DFT results

potassium lutetium zinc selenide (KLuZnSe3) (Cmcm, orthorhombic) / HSE06 / computed least direct gap: 3.13 eV / computed band gap with spin-orbit coupling: 3.02 eV
La-Cu-Bi compound La5CuBi3 (P63/mcm, hexagonal), (10-10) surface plane / r2SCAN / surface energy: 0.69 J/m²
Ca5Sb2Te2 (Cmce, orthorhombic) / r2SCAN / bulk modulus: 38 GPa
lutetium gallium oxide (LuGaO3) (P63cm, hexagonal) / HSE06 / formation energy: -2.83 eV per atom
Cs2SbF5 (Cmcm) / r2SCAN+rVV10 / density: 4.90 g/cm³ / energy above competing phases: -67 meV/atom / cohesive energy: 3.99 eV/atom
La4Pd3Sn (Pmm2), interstitial S / r2SCAN / binding energy of one added S atom: 2.90 eV / volume that one added S atom takes up: 18.8 Å³ / change of the cell's net moment with one S atom added: 0.00 μB
magnesium scandium telluride (MgSc2Te4) (Fd-3m, cubic) / r2SCAN+rVV10 / shear modulus: 16 GPa / Young's modulus: 44 GPa
Ca-Pd-Bi compound Ca3Pd6Bi5 (Immm, orthorhombic) / r2SCAN / magnetic moment: 0.00 μB per atom